Computed values

Within r2SCAN, neutral interstitial Pd in hexagonal LaPdGa (P-6m2) (36-atom cell, μi = μi(pure element)) (remark: doubtful) is found to have a defect formation energy of 0.2 eV.

orthorhombic La3Ir (Pnma) was studied in r2SCAN, where its energy of formation equals -0.5 eV/atom.